{"formula": "Sr2Sb2O2Se3", "sg": "C2/m", "case": "p-type transport", "xc": "r2SCAN + SOC", "remark": "The undoped crystal's own electrons and holes change the coefficient by 10 μV/K or more up to 10¹⁸ per cm³ at 900 K, and the second set's often at heavier doping and lower temperature too. Those values hang on the gap, and on giving electrons and holes the same relaxation time. r2SCAN usually makes a gap too narrow. HSE06 gives these bands a gap of 1.12 eV", "Seebeck coefficient (1e+18 cm⁻³ doping, 900 K) [μV K⁻¹]": 484, "Seebeck coefficient (1e+19 cm⁻³ doping, 900 K) [μV K⁻¹]": 396, "Seebeck coefficient (1e+20 cm⁻³ doping, 900 K) [μV K⁻¹]": 218, "Seebeck coefficient (1e+21 cm⁻³ doping, 900 K) [μV K⁻¹]": 84}
{"formula": "FeSi2", "sg": "Cmce", "xc": "r2SCAN meta-GGA", "hole Fröhlich mass [m_0]": 0.27, "Fröhlich-model mass m* of conduction electrons [m_0]": 5.7}
{"formula": "MgCd3Te4", "sg": "I-42m", "xc": "r2SCAN+rVV10 and r2SCAN", "conduction-band Fröhlich electron–phonon coupling constant": 0.396, "electron polaron binding energy [meV]": 8.8, "polaronic electron mass [m_0]": 0.13, "Fröhlich electron-phonon coupling parameter for holes": 0.903, "polaron binding energy for holes [meV]": 20, "effective mass of the hole polaron [m_0]": 0.82}
{"formula": "Cu3WO6", "sg": "Pa-3", "xc": "r2SCAN meta-GGA", "average on-site IFC (Cu) [N/m]": 177, "average on-site IFC (W) [N/m]": 727, "average on-site IFC (O) [N/m]": 232}
{"formula": "Ba2CuSi2O7", "sg": "P-42_1m", "xc": "r2SCAN meta-GGA", "rms displacement of O along c at 298 K [Å]": 0.096, "u_rms of O perpendicular to c at 298 K [Å]": 0.104}
{"formula": "CsH3P2O6", "sg": "P-1", "case": "at 300 K", "xc": "r2SCAN meta-GGA", "percentage ratio of third-order to harmonic forces under classical thermal sampling": 16, "four-phonon scattering as a percentage of all scattering of heat-carrying phonons": 33, "percentage contribution of tunneling to thermal conductivity": 57}
{"formula": "Mg2HfZrN4", "sg": "P2/m", "xc": "r2SCAN + SOC", "intrinsic Seebeck coefficient at 900 K with DOS scattering [μV K⁻¹]": -737}
{"formula": "rock-salt MgS", "sg": "Fm-3m", "case": "p-type transport", "xc": "HSE06 + SOC", "Seebeck coefficient (1e+18 cm⁻³ doping, 900 K) [μV K⁻¹]": 789, "Seebeck coefficient (1e+19 cm⁻³ doping, 900 K) [μV K⁻¹]": 591, "Seebeck coefficient (1e+20 cm⁻³ doping, 900 K) [μV K⁻¹]": 394, "Seebeck coefficient (1e+21 cm⁻³ doping, 900 K) [μV K⁻¹]": 205}
{"formula": "Ba2In2O5", "sg": "I-42m", "xc": "r2SCAN meta-GGA", "ωLO,max [cm-1]": 714}
{"formula": "Sr7Os4O19", "sg": "C2/m", "case": "at 300 K", "xc": "r2SCAN meta-GGA", "κ_lat (a axis) [W/mK]": 1.4, "lattice thermal conductivity κl in the b direction [W/mK]": 2.2, "c-axis lattice thermal conductivity [W/mK]": 1.8}
{"formula": "AgPO4", "sg": "C2/c", "xc": "r2SCAN meta-GGA", "volume per atom [Å^3/atom]": 14}
{"formula": "AgBiOS", "sg": "P4/nmm", "case": "p-type transport", "xc": "HSE06 + SOC", "maximum PF/τ at 300 K [×10¹⁰ W/(m K² s)]": 18, "maximum PF/τ at 600 K [×10¹⁰ W/(m K² s)]": 45, "maximum PF/τ at 900 K [×10¹⁰ W/(m K² s)]": 65}
{"formula": "Ba4GeP4", "sg": "P-43n", "case": "calculated at 300 K", "xc": "r2SCAN+rVV10", "median mean free path of heat carriers [nm]": 110, "κ-weighted median phonon speed [km/s]": 2.1, "κ-weighted median phonon relaxation time [ps]": 48}
{"formula": "ZnIn2GeN4", "sg": "I-42m", "xc": "r2SCAN meta-GGA", "vibrational free energy at 50 K [meV atom⁻¹]": 68, "vibrational free energy at 100 K [meV atom⁻¹]": 67, "vibrational free energy at 200 K [meV atom⁻¹]": 57, "vibrational free energy at 298 K [meV atom⁻¹]": 40, "vibrational free energy at 600 K [meV atom⁻¹]": -47, "vibrational free energy at 1000 K [meV atom⁻¹]": -218}
{"formula": "BiTeS", "sg": "C2/m", "xc": "r2SCAN+rVV10", "remark": "has imaginary modes", "softest phonon mode frequency (negative if unstable) [cm-1]": -18}
{"formula": "davidlloydite (Zn3(AsO4)2·4H2O)", "xc": "r2SCAN meta-GGA", "average on-site IFC (Zn) [N/m]": 169, "average on-site IFC (H) [N/m]": 258, "average on-site IFC (As) [N/m]": 791, "average on-site IFC (O) [N/m]": 365}
{"formula": "Sr3GeO5", "sg": "P-43m", "xc": "r2SCAN meta-GGA", "ωLO,max [cm-1]": 779}
{"formula": "plattnerite (PbO2)", "case": "calculated at 600 K", "xc": "r2SCAN meta-GGA", "κph [W/mK]": 5.8, "κL (isotopically pure) [W/mK]": 5.8, "lattice thermal conductivity at a grain size of 100 nm [W/mK]": 4.7, "lattice thermal diffusivity (D_lat) [mm²/s]": 2.1, "constant-volume volumetric heat capacity ρc_v [MJ/(m³ K)]": 2.78, "anharmonic linewidth/frequency (heat-capacity-weighted, %)": 4.8}
{"formula": "CoTeO4", "sg": "P2/m", "case": "calculated at 300 K", "xc": "r2SCAN+U+rVV10", "median group velocity of heat-carrying phonons along the direction of lowest thermal conductivity [km/s]": 1.3, "median relaxation time of heat-carrying phonons along the lowest-κ direction [ps]": 23}
{"formula": "Ca2V3O8", "sg": "P6_3", "xc": "r2SCAN+U and HSE06", "static εr": 39}
{"formula": "Cs2In3", "sg": "I4/mmm", "case": "p-type transport", "xc": "HSE06 + SOC", "Seebeck coefficient (1e+18 cm⁻³ doping, 600 K) [μV K⁻¹]": -146, "Seebeck coefficient (1e+19 cm⁻³ doping, 600 K) [μV K⁻¹]": -52, "Seebeck coefficient (1e+20 cm⁻³ doping, 600 K) [μV K⁻¹]": 153, "Seebeck coefficient (1e+21 cm⁻³ doping, 600 K) [μV K⁻¹]": 52}
{"formula": "Tb2OS2", "sg": "P21/c", "case": "at 300 K", "xc": "r2SCAN meta-GGA", "κ_lat (a axis) [W/mK]": 3.4, "lattice thermal conductivity κl in the b direction [W/mK]": 4.3, "c-axis lattice thermal conductivity [W/mK]": 3.6}
{"formula": "ZrPO4", "sg": "Cm", "case": "calculated at 600 K", "xc": "r2SCAN meta-GGA", "percentage ratio of third-order to harmonic forces under classical thermal sampling": 18, "four-phonon scattering as a percentage of all scattering of heat-carrying phonons": 26, "percentage contribution of tunneling to thermal conductivity": 18}
{"formula": "alpha-AgSO4", "sg": "C2/c", "xc": "r2SCAN and HSE06", "optical dielectric constant": 4.63, "ε_ion": 4.39, "refraction index": 2.15, "double refraction": 0.625, "optical reflectivity at photon energies below Eg": 0.134, "electronic polarisability [Å³ per formula unit]": 10.3}
{"formula": "WO(P2O7)", "sg": "C2/m", "xc": "r2SCAN+rVV10", "vibrational free energy at 50 K [meV atom⁻¹]": 96, "vibrational free energy at 100 K [meV atom⁻¹]": 95, "vibrational free energy at 200 K [meV atom⁻¹]": 87, "vibrational free energy at 298 K [meV atom⁻¹]": 74, "vibrational free energy at 600 K [meV atom⁻¹]": 2, "vibrational free energy at 1000 K [meV atom⁻¹]": -144}
{"formula": "BiFe2ScO6", "sg": "R3", "case": "calculated at 300 K", "xc": "r2SCAN+U", "phonon frequency at 50% of cumulative κ_lat (grain size 100 nm) [cm-1]": 59, "phonon frequency at 90% of cumulative κ_lat (grain size 100 nm) [cm-1]": 254}
{"formula": "SrCd2Sb2", "sg": "P-3m1", "xc": "r2SCAN + SOC", "remark": "The undoped crystal's own electrons and holes change the coefficient by 10 μV/K or more up to 10¹⁸ per cm³ at 300 K, up to 10¹⁹ at 600 K and up to 10¹⁹ at 900 K, and the second set's often at heavier doping and lower temperature too. Those values, of which some even have their sign reversed, hang on the gap, and on giving electrons and holes the same relaxation time. r2SCAN usually makes a gap too narrow. HSE06 gives these bands a gap of 0.40 eV", "undoped Seebeck coefficient at 300 K [μV K⁻¹]": -154, "undoped Seebeck coefficient at 600 K [μV K⁻¹]": -125, "undoped Seebeck coefficient at 900 K [μV K⁻¹]": -94}
{"formula": "YCuW2O8", "sg": "P-1", "case": "electrons", "xc": "r2SCAN + SOC", "remark": "The undoped crystal's own electrons and holes change the coefficient by 10 μV/K or more up to 10¹⁸ per cm³ at 900 K, and the second set's often at heavier doping and lower temperature too. Those values hang on the gap, and on giving electrons and holes the same relaxation time. r2SCAN usually makes a gap too narrow. HSE06 gives these bands a gap of 2.35 eV", "maximum PF/τ at 300 K [×10¹⁰ W/(m K² s)]": 9.8, "maximum PF/τ at 600 K [×10¹⁰ W/(m K² s)]": 20, "maximum PF/τ at 900 K [×10¹⁰ W/(m K² s)]": 23}
{"formula": "CoZrSbO6", "sg": "P4_2nm", "case": "calculated at 600 K", "xc": "r2SCAN+U", "phonon frequency at 50% of cumulative κ_lat (grain size 100 nm) [cm-1]": 92, "phonon frequency at 90% of cumulative κ_lat (grain size 100 nm) [cm-1]": 285}
{"formula": "Ca4AsNTe", "sg": "Cmcm", "case": "As 3d5/2 XPS peak", "xc": "HSE06 hybrid DFT", "BE relative to the VBM [eV]": 38.93}
{"formula": "Ba2Zr3O8", "sg": "C2/m", "case": "conduction-band electrons", "xc": "HSE06 + SOC", "Seebeck coefficient (1e+18 cm⁻³ doping, 600 K) [μV K⁻¹]": -674, "Seebeck coefficient (1e+19 cm⁻³ doping, 600 K) [μV K⁻¹]": -476, "Seebeck coefficient (1e+20 cm⁻³ doping, 600 K) [μV K⁻¹]": -283, "Seebeck coefficient (1e+21 cm⁻³ doping, 600 K) [μV K⁻¹]": -129}
{"formula": "SrTa4O11", "sg": "P6_322", "xc": "r2SCAN meta-GGA", "∂Pa/∂T at constant strain at 300 K [MPa/K]": 3.1, "thermal pressure coefficient along the b axis at 300 K [MPa/K]": 3.1, "c-axis thermal pressure coefficient at 300 K [MPa/K]": 1.2}